{"compound": "Co3Al2Ge", "space_group": "P-3m1", "method": "r2SCAN+rVV10", "site magnetic moment (max.) [μB]": 0.70, "magnetisation μ0M [T]": 0.28, "spin polarization ratio at the Fermi energy (absolute value) [%]": 45, "energy by which FM order is favored over the best competing order [meV per magnetic atom]": 8}
{"compound": "Er2Mo2O7", "space_group": "P1", "method": "r2SCAN+U", "remark": "4f moments left out", "site magnetic moment (max.) [μB]": 1.66, "magnetisation μ0M [T]": 0.00, "energy by which FM order is favored over the best competing order [meV per magnetic atom]": -4}
{"compound": "Cu2TiO4", "space_group": "I4_1/amd", "method": "r2SCAN+U", "site magnetic moment (max.) [μB]": 0.70, "magnetisation μ0M [T]": 0.00, "energy by which FM order is favored over the best competing order [meV per magnetic atom]": -6}
{"compound": "SrFe2O4", "space_group": "P2_1", "method": "r2SCAN+U", "site magnetic moment (max.) [μB]": 3.68, "magnetisation μ0M [T]": 0.00, "energy by which FM order is favored over the best competing order [meV per magnetic atom]": -286}
{"compound": "Gd2Si3O9", "space_group": "P6_3/mcm", "method": "DFT (r2SCAN)", "site magnetic moment (max.) [μB]": 6.88, "magnetisation μ0M [T]": 0.00, "energy by which FM order is favored over the best competing order [meV per magnetic atom]": -2}
{"compound": "HgNpO4", "space_group": "Immm", "method": "r2SCAN+U", "site magnetic moment (max.) [μB]": 0.81, "magnetisation μ0M [T]": 0.00, "energy by which FM order is favored over the best competing order [meV per magnetic atom]": -2.5}
{"compound": "Fe3O2F4", "space_group": "P4_2/mnm", "method": "r2SCAN+U", "site magnetic moment (max.) [μB]": 3.93, "magnetisation μ0M [T]": 0.00, "energy by which FM order is favored over the best competing order [meV per magnetic atom]": -133}
{"compound": "RuO2", "space_group": "P4_2/mnm", "method": "hybrid DFT (HSE06)", "site magnetic moment (max.) [μB]": 1.07, "magnetisation μ0M [T]": 0.00}
{"compound": "HfTa6Fe8Sb7", "space_group": "R3", "method": "DFT (r2SCAN)", "site magnetic moment (max.) [μB]": 2.43, "magnetisation μ0M [T]": 0.00, "energy by which FM order is favored over the best competing order [meV per magnetic atom]": -25}
{"compound": "Ba3IrN3", "space_group": "P6_3/m", "method": "DFT (r2SCAN)", "site magnetic moment (max.) [μB]": 0.18, "magnetisation μ0M [T]": 0.00, "spin polarization ratio at the Fermi energy (absolute value) [%]": 0.00, "energy by which FM order is favored over the best competing order [meV per magnetic atom]": -21}
{"compound": "FeF4", "space_group": "R-3c", "method": "r2SCAN+U", "site magnetic moment (max.) [μB]": 3.19, "magnetisation μ0M [T]": 0.00, "energy by which FM order is favored over the best competing order [meV per magnetic atom]": -16}
{"compound": "CuNi3O4", "space_group": "Cmmm", "method": "r2SCAN+U", "remark": "the magnetic order is undecided", "site magnetic moment (max.) [μB]": 1.66, "magnetisation μ0M [T]": 0.00}